Calculations on P42/mnm RuO2(110) on I-42d CuPN2(101) with r2SCAN+rVV10 with HSE06 band edges (remark: this method failed a lab check: a barrier's change between two metals on one substrate) yield a Schottky barrier height for electrons of 2.01 eV and a Schottky barrier height for holes of 1.28 eV.
With r2SCAN+rVV10 with HSE06 band edges, we obtain for tetragonal SnO$_2$(110) on top of tetragonal ZnF$_2$(110) a valence band offset ΔE$_v$ (positive if lower in the substrate) of 1.13 eV and a conduction band offset ΔE$_c$ (positive if lower in the substrate) of -2.17 eV.